{"compound": "GaAg2BSe4", "space_group": "I-4", "method": "a fit to the RPA's screening (on r2SCAN's bands)", "screening parameter μ [Å⁻¹]": 1.25}
{"compound": "ordered Hg0.25Zn0.75Se", "space_group": "P-43m", "method": "a fit to the RPA's screening (on r2SCAN's bands)", "screening parameter μ [Å⁻¹]": 1.20}
{"compound": "AlInBaSe4", "space_group": "P4/nbm", "method": "a fit to the RPA's screening (on r2SCAN's bands)", "screening parameter μ [Å⁻¹]": 1.16}
{"compound": "Ga3CuAs2Te2", "space_group": "P-4m2", "method": "a fit to the RPA's screening (on r2SCAN's bands)", "screening parameter μ [Å⁻¹]": 1.18}
{"compound": "CdNa2S2", "space_group": "Ibam", "method": "a fit to the RPA's screening (on r2SCAN's bands)", "screening parameter μ [Å⁻¹]": 1.17}
{"compound": "Ag2SiSe3", "space_group": "Cmc21", "method": "a fit to the RPA's screening (on r2SCAN's bands)", "screening parameter μ [Å⁻¹]": 1.22}
{"compound": "La2ScGaO6", "space_group": "P21/c", "method": "a fit to the RPA's screening (on r2SCAN's bands)", "screening parameter μ [Å⁻¹]": 1.46}
{"compound": "InGeTe3", "space_group": "P-31m", "method": "a fit to the RPA's screening (on r2SCAN's bands)", "screening parameter μ [Å⁻¹]": 1.14}
{"compound": "ordered MgSe0.2S0.8", "space_group": "R-3m", "method": "a fit to the RPA's screening (on r2SCAN's bands)", "screening parameter μ [Å⁻¹]": 1.27}
{"compound": "InF3", "space_group": "C2/m", "method": "a fit to the RPA's screening (on r2SCAN's bands)", "screening parameter μ [Å⁻¹]": 1.40}
{"compound": "SrGeSe2", "space_group": "Pmc21", "method": "a fit to the RPA's screening (on r2SCAN's bands)", "screening parameter μ [Å⁻¹]": 1.19}
{"compound": "ordered Mg0.2Cd0.8S", "space_group": "I-4", "method": "a fit to the RPA's screening (on r2SCAN's bands)", "screening parameter μ [Å⁻¹]": 1.22}
{"compound": "ZrAg2Cs2Te4", "space_group": "C222", "method": "a fit to the RPA's screening (on r2SCAN's bands)", "screening parameter μ [Å⁻¹]": 1.17}
{"compound": "Sb2OF8", "space_group": "C2/c", "method": "a fit to the RPA's screening (on r2SCAN's bands)", "screening parameter μ [Å⁻¹]": 1.42}
{"compound": "In6S7", "space_group": "P2_1/m", "method": "a fit to the RPA's screening (on r2SCAN's bands)", "screening parameter μ [Å⁻¹]": 1.23}
{"compound": "Mg3HgSe4", "space_group": "P-43m", "method": "a fit to the RPA's screening (on r2SCAN's bands)", "screening parameter μ [Å⁻¹]": 1.14}
{"compound": "pyroxene-type GaBiO3", "method": "a fit to the RPA's screening (on r2SCAN's bands)", "screening parameter μ [Å⁻¹]": 1.34}
{"compound": "SnIn2ZnO6", "space_group": "Ibca", "method": "a fit to the RPA's screening (on r2SCAN's bands)", "screening parameter μ [Å⁻¹]": 1.41}
{"compound": "PbSb2O6-type CaSb2O6", "method": "a fit to the RPA's screening (on r2SCAN's bands)", "screening parameter μ [Å⁻¹]": 1.43}
{"compound": "V3RbO8", "space_group": "P2_1/m", "method": "a fit to the RPA's screening (on r2SCAN's bands)", "screening parameter μ [Å⁻¹]": 1.33}
{"compound": "NaTaN2", "space_group": "R-3m", "method": "a fit to the RPA's screening (on r2SCAN's bands)", "screening parameter μ [Å⁻¹]": 1.36}
{"compound": "BaLi2Te2", "space_group": "I4/mmm", "method": "a fit to the RPA's screening (on r2SCAN's bands)", "screening parameter μ [Å⁻¹]": 1.14}
{"compound": "GaAlAsP", "space_group": "R3m", "method": "a fit to the RPA's screening (on r2SCAN's bands)", "screening parameter μ [Å⁻¹]": 1.21}
{"compound": "Al3SrLiN4", "space_group": "P-1", "method": "a fit to the RPA's screening (on r2SCAN's bands)", "screening parameter μ [Å⁻¹]": 1.36}